DFT-HSE06 predicts that a C vacancy (V_C) near the interface of SiO<sub>2</sub> with the polar basal faces of 4H-SiC (5.8 Å into the 4H-SiC from interface 2, the C face, (000-1), of 4H-SiC against SiO2, at a site bonded to 4 Si) (remark: one site in one model) has a net spin moment (charge state 0) of 0.00 μB and a shortest distance across the vacancy, Si-Si (charge state 0) of 2.70 Å. DFT-HSE06 predicts that the arsenic dangling bond (backed by two gallium atoms and one indium atom) with added fluorine near the interface of In<sub>0.5</sub>Ga<sub>0.5</sub>As(110) with Al<sub>2</sub>O<sub>3</sub> (0.6 Å into the In0.5Ga0.5As from interface 1, the upper (110) face of In0.5Ga0.5As against Al2O3) (remark: one site in one model; the passivant doesn't stay bonded at the defect; the defect moves or rebonds away from this site) has a net spin moment (charge state -1) of 1 μB, a length of the F atom's shortest bond, to Al (charge state -1) of 1.736 Å, an intrinsic atomic orbital (IAO) charge of the F atom (charge state -1) of -0.57 e and a largest Hirshfeld spin of one atom, on As (charge state -1) of 0.67 μB. DFT-HSE06 gives an adatom of Sb on free-standing monolayer GaS (remark: such sites, shapes and spins missed their lab check) a net spin moment (charge -1) of 2 μB, a distance from the Sb atom to its nearest neighbour, Ga (charge -1) of 2.63 Å, a height of the Sb atom above the sheet's outer atomic plane (charge -1) of 3.35 Å and a Bader charge of the Sb atom (charge -1) of -0.07 e. DFT-HSE06 predicts that N_O + H near the interface of amorphous HfO<sub>2</sub> on amorphous InGaZn<sub>4</sub>O<sub>7</sub> (6.7 Å into the amorphous InGaZn4O7 from interface 1) (remark: one site in one model; the passivant doesn't stay bonded at the defect; its depth differs with its charge) has a net spin moment (charge state +2) of 0.00 μB. DFT-HSE06 predicts that interstitial H near SiO<sub>2</sub> on polar GaN faces (4.8 Å into the GaN from interface 2, the N face, (000-1), of GaN against SiO2, bonded to 1 N at charge +1, bonded to 3 Ga at charge -1) (remark: one site in one model) has a net spin moment (charge state 0) of 1 μB, an intrinsic atomic orbital (IAO) charge of the H atom (charge state 0) of 0.05 e and a largest Hirshfeld spin of one atom, on H (charge state 0) of 0.35 μB. DFT-HSE06 gives missing O atom with S added, near the boundary of amorphous HfO<sub>2</sub> on amorphous In<sub>2</sub>O<sub>3</sub> (0.6 Å into the amorphous In2O3 from interface 1) (remark: one site in one model) a net spin moment (charge state +3) of 1 μB, a length of the S atom's shortest bond, to O (charge state +3) of 1.575 Å, an intrinsic atomic orbital (IAO) charge of the S atom (charge state +3) of 0.54 e and a largest Hirshfeld spin of one atom, on S (charge state +3) of 0.41 μB. DFT-HSE06 gives a near-interface Ge dangling bond with two Si and one Ge back-bonds at SiO<sub>2</sub> on strain-relaxed Si<sub>0.25</sub>Ge<sub>0.75</sub>(001) (1.4 Å into the Si0.25Ge0.75 from interface 1) (remark: one site in one model) a net spin moment (charge state +1) of 0.00 μB, a length of the Ge atom's shortest bond, to Si (charge state +1) of 2.36 Å and an intrinsic atomic orbital (IAO) charge of the Ge atom (charge state +1) of 0.20 e. DFT-HSE06 predicts that As on S's site in free-standing monolayer 1T-HfS2 (remark: such sites, shapes and spins missed their lab check) has a net spin moment (charge 0) of 1 μB, a distance from the As atom to its nearest neighbour, Hf (charge 0) of 2.73 Å, a Bader charge of the As atom (charge 0) of -0.89 e, a net spin moment (charge -1) of 0.0 μB, a distance from the As atom to its nearest neighbour, Hf (charge -1) of 2.61 Å and a Bader charge of the As atom (charge -1) of -1.22 e. DFT-HSE06 predicts that O vacancy decorated with 2 H atoms near the amorphous Al<sub>2</sub>O<sub>3</sub>/amorphous InGa<sub>3</sub>Zn<sub>2</sub>O<sub>8</sub> interface (1.1 Å into the amorphous InGa3Zn2O8 from interface 1) (remark: one site in one model) has a net spin moment (charge state 0) of 0.00 μB. DFT-HSE06 gives V_O with added H near the a-SiO<sub>2</sub>/a-InGaZnO<sub>4</sub> interface (model 2) (1.8 Å into the amorphous SiO2 from interface 2) (remark: one site in one model) a net spin moment (charge state +1) of 0.00 μB, a length of the H atom's shortest bond, to Si (charge state +1) of 1.466 Å and an intrinsic atomic orbital (IAO) charge of the H atom (charge state +1) of -0.17 e. DFT-HSE06 gives a Si dangling bond (backed by three Si) near the interface of Si2N2O on Si(001) (1.0 Å into the Si from interface 2) (remark: one site in one model) a net spin moment (charge state 0) of 1 μB, a length of the Si atom's shortest bond, to Si (charge state 0) of 2.355 Å, an intrinsic atomic orbital (IAO) charge of the Si atom (charge state 0) of -0.03 e and a largest Hirshfeld spin of one atom, on Si (charge state 0) of 0.55 μB. DFT-HSE06 gives an O vacancy with added N near the interface of amorphous Al2O3 on amorphous In3GaZn2O8 (2.6 Å into the amorphous In3GaZn2O8 from interface 1) (remark: one site in one model) a net spin moment (charge state +2) of 1 μB, a length of the N atom's shortest bond, to O (charge state +2) of 1.349 Å, an intrinsic atomic orbital (IAO) charge of the N atom (charge state +2) of -0.27 e and a largest Hirshfeld spin of one atom, on N (charge state +2) of 0.69 μB. DFT-HSE06 predicts that Si dangling bond (two Si and one O back bonds) near the interface of Al<sub>2</sub>O<sub>3</sub> on Si(001) with a SiO<sub>2</sub> interlayer (0.5 Å into the Si from interface 4, the lower (001) face of Si against SiO2) (remark: one site in one model) has a net spin moment (charge state 0) of 1 μB, a length of the Si atom's shortest bond, to O (charge state 0) of 1.651 Å, an intrinsic atomic orbital (IAO) charge of the Si atom (charge state 0) of 0.54 e and a largest Hirshfeld spin of one atom, on Si (charge state 0) of 0.56 μB. DFT-HSE06 predicts that oxygen vacancy (V_O) in the vicinity of the SiO<sub>2</sub>/Si(110) interface (3.4 Å into the amorphous SiO2 from interface 2, at a site bonded to 2 Si) (remark: one site in one model) has a net spin moment (charge state +1) of 1 μB, a shortest distance across the vacancy, Si-Si (charge state +1) of 4.05 Å and a largest Hirshfeld spin of one atom, on Si (charge state +1) of 0.65 μB. DFT-HSE06 predicts that an O vacancy near the interface of HfO<sub>2</sub>/SiO<sub>2</sub> on the (110) surface of Si (0.9 Å into the amorphous HfO2 from interface 2, the first interface of SiO2 with HfO2, at a site bonded to 3 Hf) (remark: one site in one model) has a net spin moment (charge state +2) of 0.00 μB and a shortest distance across the vacancy, Hf-Hf (charge state +2) of 3.66 Å. DFT-HSE06 gives V_S in free-standing monolayer 2H-MoS<sub>2</sub> (remark: such sites, shapes and spins missed their lab check) a net spin moment (charge +1) of 1 μB, a net spin moment (charge 0) of 0.0 μB and a net spin moment (charge -1) of 1 μB.